{"compound": "Ti(CH₂)(CH₃)* → Ti(CH₃)* + CH₂* on Al-terminated Al₃Ti(110)", "method": "RPBE//rev-vdW-DF2", "remark": "this method puts whole depositions too far uphill", "reaction energy (each species adsorbed separately) [eV]": 0.59}
{"compound": "the reaction SiHCl2* → SiCl2* + H* on Si-terminated C54-TiSi2(111)", "method": "r2SCAN+rVV10//rev-vdW-DF2", "remark": "not checked against measurements", "reaction energy (each species adsorbed separately) [eV]": -0.14}
{"compound": "reaction SiN(C(CH3)(NCH3))(CH3)* → Me-amd* + Si* on Si-terminated NiSi2(111)", "system": "Me-amd: N,N'-dimethylacetamidinate", "method": "RPBE//rev-vdW-DF2", "remark": "not checked against measurements", "reaction energy (each species adsorbed separately) [eV]": -0.29}
{"compound": "a-HfO₂ with a surface OH coverage of 6.7 per nm²", "system": "reaction O-H* + Hf(MeCp)2Me(OMe) → O-Hf(MeCp)2Me* + MeOH (Hf(MeCp)2Me(OMe) = methoxo(methyl)bis(methylcyclopentadienyl)hafnium) at a full inhibitor layer of butanethiol (bound by BuSH + OH* → C4H9S* + H2O; 3.3 per nm²), 1.19 nm² supercell", "method": "optB88-vdW//r2SCAN+rVV10", "remark": "not checked against measurements; a surface atom is drawn up, over an unknown barrier; one patch of a glass that a learned potential made; other bonds change too; the separated products may be too high", "reaction energy (from the separated reactants to the separated products) [eV]": 0.43}
{"compound": "dissociation of adsorbed Al(CH₂CHCH₂)I into adsorbed Al(CH₂CHCH₂) and I on the Al/Rh-terminated RhAl(110) surface", "method": "optB88-vdW//rev-vdW-DF2", "remark": "this method puts whole depositions too far uphill", "reaction energy (each species adsorbed separately) [eV]": -0.24}
{"compound": "the reaction MoOI4* → MoOI3* + I* on Si-terminated tetragonal MoSi2(112)", "method": "optB88-vdW//rev-vdW-DF2", "remark": "this method puts whole depositions too far uphill; the surface itself rearranges", "reaction energy (each species adsorbed separately) [eV]": -1.20}
{"compound": "CH₂C(O)CHC* dissociation to CHC(O)CHC* + H* at the (110) surface of molybdenum", "method": "optB88-vdW//rev-vdW-DF2", "remark": "not checked against measurements", "reaction energy (each species adsorbed separately) [eV]": 0.05}
{"compound": "Co(0001) surface reaction iPr-MeAMD(ad) + CH₃CH₂OH(ad) → H(iPr-MeAMD)(ad) + CH₃CH₂O(ad)", "system": "HiPr-amd: N,N'-diisopropylacetamidine, iPr-amd: N,N'-diisopropylacetamidinate", "method": "RPBE//rev-vdW-DF2", "remark": "not checked against measurements", "reaction energy (each species adsorbed separately) [eV]": -0.01}